Computed values

orthorhombic Cu₈GeS₆ by HSE06 -> calculated VBM–CBM gap 1.9 eV
rhombohedral Ta-Be compound TaBe₃ (R3̄m) by LDA -> formation energy per atom -0.2 eV atom⁻¹
monoclinic AuSbSO₂F₆ (P2₁/c) by r2SCAN -> formation energy per atom -1.7 eV atom⁻¹
trigonal tungsten carbide W₂C (P3̄1m), Si at infinite dilution by r2SCAN -> enthalpy of solution of Si 1.95 eV, silicon solution energy E_sol at saturation 2.43 eV, relaxation volume of the Si solute -2.6 Å3
tetragonal Ca₂ZnAsN (P4/mmm), (101) facet by r2SCAN+rVV10 -> surface energy per unit area 0.9 J m-2
Mg5Pd (P-62m) by r2SCAN -> formation energy per atom -0.2 eV atom⁻¹
monoclinic titanium sulfide TiS₃ (P2₁/m), (201) facet by r2SCAN+rVV10 -> surface energy per unit area 0.3 J m-2
monoclinic Cu₂ZnSiSe₂S₂ (C2), (100) facet by r2SCAN+rVV10 -> electron affinity χ from a semilocal functional 3.47 eV, ionization potential (semilocal DFT) 4.74 eV
ZrTaOs (P4/nmm) by r2SCAN -> compression modulus 195 GPa
monoclinic scandium ruthenium silicide Sc₂Ru₃Si₄ (C2/c) by r2SCAN -> compression modulus 182 GPa
monoclinic potassium gallium telluride K₃GaTe₃ (P2₁/c) by HSE06 -> calculated VBM–CBM gap 2.3 eV
MoSi2-type Ti₂Zn (I4/mmm) by r2SCAN -> total magnetic moment per atom 0.0 Bohr magnetons per atom
tetragonal V-Ir compound VIr₂ (I4₁/amd) by r2SCAN -> formation energy per atom -0.5 eV atom⁻¹
rhombohedral neodymium titanium tin oxide Nd₄Ti₃SnO₁₄ (R3̄m) by HSE06 (remark: 4f levels left out) -> calculated VBM–CBM gap 4.7 eV
rhombohedral magnesium manganese tungsten oxide Mg₂MnWO₆ (R3) by a search for hops corrected in HSE06 (with a learned potential, which alone relaxed some or all structures) -> lowest barrier to long-range interstitial Cu migration with the HSE06 hybrid functional 0.847 eV
rhombohedral strontium zirconium oxide Sr₂Zr₇O₁₆ (R3̄), Niᵢ by the study of a defect (r2SCAN, against HSE06's band edges) -> defect formation energy E_f (E_F at midgap, most favorable chemical potentials) 2.58 eV, formation energy of interstitial Ni at mid-gap, referenced to elemental Ni 2.58 eV